First-principles data

Within r2SCAN+rVV10, Cm2Br5 (space group #11) is found to have a net moment of 0.00 μB per formula unit.
Within r2SCAN meta-GGA, Ag2BeSiSe4 (space group #82) is found to have an elastic constant (C11) of 88.0 GPa, an elastic constant (C12) of 53.3 GPa, an elastic constant (C13) of 52.2 GPa, an elastic constant (C33) of 70.1 GPa, an elastic constant (C44) of 19.7 GPa and an elastic constant (C66) of 30.8 GPa.
Sr3Ag7Ga2 (space group #166) was studied in r2SCAN meta-GGA, where its mean interband ε2 from 800 to 2500 nm equals 49.
Within r2SCAN meta-GGA, La2PdZn3Al4 (space group P-4m2) is found to have a volume of 20 Å³/atom.
Within HSE06 hybrid DFT, Er2SiAt2 (space group #164) (remark: 4f levels left out) is found to have a calculated least direct gap of 0.92 eV.
LiAuF4 (space group #15) was studied in r2SCAN meta-GGA, where its elastic constant (C44) equals 23.5 GPa, its elastic constant (C55) equals 27.5 GPa, its elastic constant (C66) equals 13.7 GPa, its elastic constant (C15) equals -0.8 GPa, its elastic constant (C25) equals 7.3 GPa and its elastic constant (C35) equals 10.8 GPa.
W5Cr (space group #65) was studied in r2SCAN meta-GGA, where its field gradient Vzz (Cr) equals 1.01 ×10²¹ V/m², its field gradient's asymmetry (Cr) equals 0.05, its quadrupole coupling size (Cr) equals 3.66 MHz and its highest NQR line (Cr) equals 1.83 MHz.
HgFeNpO6 (space group P42nm) was studied in r2SCAN+U, where its calculated band gap equals 0.7 eV.
Ti5Ta2Nb (space group #42) was studied in r2SCAN meta-GGA, where its permittivity at 633 nm (ε1) equals -0.49 and its permittivity at 633 nm (ε2) equals 19.
Within r2SCAN meta-GGA, Ba5Rh2Au (space group #140) is found to have a calculated band gap of 0.0 eV.
Within r2SCAN meta-GGA, ScNi3Si2 (space group #191) is found to have a states at the Fermi level per eV per atom of its element (Sc 3d) of 0.81, a states at the Fermi level per eV per atom of its element (Ni 3d) of 0.59 and a states at the Fermi level per eV per atom of its element (Si 3p) of 0.32.
Pt2Ag3Zn4 (space group #12) was studied in r2SCAN meta-GGA, where its volume equals 15 Å³/atom.
K2MnSnCl6 (space group #2) was studied in r2SCAN+U+rVV10, where its electron effective mass equals 1.10 m_e.
Within r2SCAN meta-GGA, Sn7GeO16 (space group #71) is found to have an electrons per atom (filled shells, Sn 5s) of 0.6, a band centre from the valence band top (filled shells, Sn 5s) of -6.78 eV, an electrons per atom (filled shells, Sn 5p) of 0.9, a band centre from the valence band top (filled shells, Sn 5p) of -4.03 eV, an electrons per atom (filled shells, Ge 4s) of 0.7 and a band centre from the valence band top (filled shells, Ge 4s) of -7.81 eV.
Within r2SCAN meta-GGA, CoAsTe (space group #198) is found to have a distance to the next valence band of 0.33 eV.
YbPd2Si2 (space group #139) was studied in r2SCAN meta-GGA, where its reflectance (450 nm) equals 44 %, its reflectance (550 nm) equals 57 %, its reflectance (633 nm) equals 65 % and its reflectance (650 nm) equals 64 %.
Within r2SCAN+U, CoSnF4 (space group #5) is found to have a sizes of spin moments (with spin-orbit coupling, Co) of 2.61 μB.
SrPaUS6 (space group P-31c) was studied in r2SCAN+rVV10, where its site moments (U) equals 1.17 μB and its site moments (S) equals -0.04 μB.
Rb2BiWO4(PO4) (space group #73) was studied in r2SCAN meta-GGA, where its electron mass (along a) equals 1.4 m_e, its electron mass (along b) equals 2.0 m_e and its electron mass (along c) equals 47 m_e.
Within r2SCAN meta-GGA, K2ThRe2N6 (space group #12) is found to have a mean Bader charge (K) of 0.84 e, a mean Bader charge (Th) of 2.67 e, a mean Bader charge (Re) of 1.80 e and a mean Bader charge (N) of -1.32 e.
Within r2SCAN+rVV10, TlPuH2Br8 (space group #2) is found to have a nearest neighbours (H–Br) of 1.45 Å, a nearest neighbours (Pu–Br) of 2.68 Å and a nearest neighbours (Tl–Br) of 3.20 Å.
Within r2SCAN+rVV10, Sr2NiGa (space group R3m) is found to have a field gradient Vzz (Ni) of 2.73 ×10²¹ V/m², a field gradient's asymmetry (Ni) of 0.00, a quadrupole coupling size (Ni) of 10.7 MHz, a highest NQR line (Ni) of 5.36 MHz, a field gradient Vzz (Ga) of 7.13 ×10²¹ V/m² and a field gradient's asymmetry (Ga) of 0.00.
Within r2SCAN meta-GGA, Y2Cu2In3 (space group C2/m) is found to have a permittivity at 633 nm (ε1) of -6.3 and a permittivity at 633 nm (ε2) of 19.
LaAgSe2 (space group #14) was studied in r2SCAN+rVV10 shifted to the HSE06 gap, where its calculated onset above band gap equals 0.07 eV, its onset of direct absorption at 10 per μm equals 2.81 eV, its direct absorption at 589 nm equals 2.7 per μm and its efficiency of an ideal solar cell 0.5 μm thick by direct absorption equals 24.4 %.